Mn3NiN (Pm-3m), -0.75% uniaxial strain along [001] by GGA-PBE => density of electronic states g(E) within roughly 0.2 eV on either side of the Fermi level 1.005 states/eV per atom, spin polarization near the Fermi level 2.24 %, largest single-site spin moment (m_max) 2.202 μB
B2 CoFe (Pm-3m) by PBE+rVV10L (remark: doubtful: it includes the strain energy of another functional's geometry) => ΔEf -0.1 eV per atom
Na2Pt (P6_3/mmc), +1.5% biaxial strain in the (10-10) plane by GGA-PBE => strain energy 1.017 meV per atom, avg. in-plane stress (+ = tension) 0.630 GPa
InCo (Pm-3m) by GGA-PBEsol => stiffness matrix element C12 133.0 GPa, stiffness matrix element C44 91.85 GPa, largest single-site spin moment (m_max) 0.385 μB, Poisson's ratio (Hill) 0.336, polycrystalline P-wave velocity 4.747 km/s, polycrystalline transverse sound velocity 2.358 km/s
Nb3Ru4Ti (P4/mmm), -1.2% biaxial strain in the (001) plane by SevenNet-0 (machine-learned potential) => volume 16 Å³ per atom
AlSe3Y (R-3c) by GGA-PBE => volume 23 Å³ per atom
chromium ditelluride, free-standing 2D crystal by GGA-PBE => total magnetic moment per atom 0.8 μB per atom
Mg3GeO4 (Cm), at 6 GPa by HSE06@PBE => calculated Eg^dir 3.915 eV
Ta2W3 (Fmmm), +2.4% biaxial strain in the (010) plane by PW91 => density of electronic states g(E) within roughly 0.2 eV on either side of the Fermi level 0.562 states/eV per atom
F8PbSnSr2 (P4mm) by PBE+D3 => calculated band gap 3.4 eV
Cr2NiB2 (Cmcm) by GGA-PBE => ΔEf -0.4 eV per atom
PdAuSn8 (C222), -3% biaxial strain in the (100) plane by GGA-PBE => volume 25 Å³ per atom
HfZrMo2Si2 (Pmc21) by PET-OMat-S (machine-learned potential) => Hill shear modulus 107.6 GPa, VRH-averaged elastic modulus E 268.4 GPa, Poisson's ratio (Hill) 0.248, polycrystalline P-wave velocity 6.131 km/s, polycrystalline transverse sound velocity 3.550 km/s, elastic-constant Debye temperature TD 458.1 K
Ca3SiSe (Imma) by GGA-PBEsol => hole effective mass (harmonic mean over directions) 0.586 m0
Cu2PBr (P-6m2), at 4 GPa by PBE+D3(BJ) => volumetric change -7.419 %
C5Mo2TaW2 (P3m1) by GGA-PBE => volume 11 Å³ per atom